EAM (force field) predicts that the (1 1 0) surface of Fe<sub>2</sub>PtPd intermetallic in Pmmm (4.4 Å slab) has a γ<sub>surf</sub> of 2.02 J m⁻².
PET-MAD-S 1.6 (machine-learned potential) predicts that the (11-20) surface of Si<sub>2</sub>CGe in P3m1 (8.5 Å slab) has a γ<sub>surf</sub> of 0.43 J m⁻².
PBEsol gives the (0 1 0) surface of TaW intermetallic in Cmme (11.5 Å slab) a γ<sub>surf</sub> of 3.05 J m⁻².
PBE gives the (10-10) surface of InGa5P3As3 in P31m (12.0 Å film) a γ<sub>surf</sub> of 0.48 J m⁻².
PET-MAD-S 1.6 (machine-learned potential) predicts that the (11-20) surface of HfSiC<sub>2</sub> in R3m (4.9 Å slab) has a γ<sub>surf</sub> of 1.87 J m⁻².
PBEsol gives the (10-10) surface of indium aluminum phosphide (In<sub>2</sub>AlP<sub>3</sub>) in P-3m1 (9.8 Å slab) a γ<sub>surf</sub> of 0.75 J m⁻².
r2SCAN predicts that the (10-10) surface of Cd<sub>3</sub>Se<sub>2</sub>Te in P6<sub>3</sub>mc (3.8 Å slab) has a γ<sub>surf</sub> of 0.25 J m⁻².
PBE gives the (1 0 0) surface of lanthanum palladium germanide (LaPd<sub>2</sub>Ge<sub>2</sub>) in I4/mmm (6.5 Å slab) (remark: doubtful: it includes the strain energy of another functional's geometry) a γ<sub>surf</sub> of 1.25 J m⁻².
PBEsol gives the (0 1 0) surface of tantalum vanadium carbide (Ta<sub>2</sub>VC<sub>3</sub>) in Immm (8.7 Å slab) a γ<sub>surf</sub> of 1.67 J m⁻².
PBEsol gives the (1 1 0) surface of FeCo<sub>2</sub>Pt intermetallic in Pmmm (6.3 Å slab) a γ<sub>surf</sub> of 2.21 J m⁻².
PBEsol predicts that the (1 1 0) surface of RuNiAl<sub>2</sub> intermetallic in P4/mmm (6.3 Å slab) has a γ<sub>surf</sub> of 2.19 J m⁻².
PET-MAD-S 1.6 (machine-learned potential) gives the (0 0 1) surface of C54 titanium disilicide (8.5 Å slab) a γ<sub>surf</sub> of 1.95 J m⁻².
PBEsol predicts that the (0 1 0) surface of NbW intermetallic in Cmme (6.8 Å slab) has a γ<sub>surf</sub> of 3.06 J m⁻².
PW91 gives the (0001) surface of α-quartz beryllium fluoride (8.7 Å slab) (remark: doubtful: it includes the strain energy of another functional's geometry) a γ<sub>surf</sub> of 0.83 J m⁻².
MACE-MPA-0 (machine-learned potential) gives the (1 1 0) surface of ordered W<sub>0.8</sub>Mo<sub>0.2</sub> in C2/m (12.7 Å slab) a γ<sub>surf</sub> of 3.60 J m⁻².
r2SCAN gives the (10-10) surface of wurtzite cadmium oxide in P6<sub>3</sub>mc (6.3 Å slab) a γ<sub>surf</sub> of 0.86 J m⁻². Experimentally, CdO (Fm-3m) has a mean surface energy of 0.5 J/m² (rough surface enthalpy from heat of dissolution of powder, heat of solution calorimetry).
PBE gives the (1 0 0) surface of bismuth vanadate in P4/nbm (8.4 Å slab) (remark: doubtful: it includes the strain energy of another functional's geometry) a γ<sub>surf</sub> of 0.16 J m⁻².
r2SCAN predicts that the (1 0 0) surface of titanium tungsten oxide (TiWO<sub>5</sub>) in Pmn2<sub>1</sub> (5.7 Å slab) (remark: doubtful: it includes the strain energy of another functional's geometry) has a γ<sub>surf</sub> of 0.74 J m⁻².
PBE gives the (1 0 0) surface of cobalt palladium silicide (CoPdSi<sub>2</sub>) in P2<sub>1</sub> (13.8 Å slab) a γ<sub>surf</sub> of 0.84 J m⁻².
WC gives the (001) surface of Nb in Im-3m (9.8 Å film) (remark: doubtful: it includes the strain energy of another functional's geometry) a γ<sub>surf</sub> of 2.59 J m⁻². Measurements on Nb (Im-3m) find a mean surface energy of 2.21 J/m² (at melting point, in vacuum, zero creep).
PBEsol predicts that the (0001) surface of magnesium nickel sulfide (MgNi<sub>4</sub>S<sub>6</sub>) in R-3 (5.3 Å slab) has a γ<sub>surf</sub> of 1.04 J m⁻².
WC gives the (0 0 1) surface of hafnium molybdenum silicide (HfMoSi) in Pnma (8.1 Å slab) (remark: doubtful: it includes the strain energy of another functional's geometry) a γ<sub>surf</sub> of 2.64 J m⁻².
PBEsol predicts that the (110) surface of CsCl-type CsAu in Pm-3m (9.3 Å film) (remark: doubtful: it includes the strain energy of another functional's geometry) has a γ<sub>surf</sub> of 0.17 J m⁻².
LDA gives the (0 1 0) surface of FeB-type titanium monosilicide in Pnma (9.1 Å slab) (remark: doubtful: it includes the strain energy of another functional's geometry) a γ<sub>surf</sub> of 2.29 J m⁻².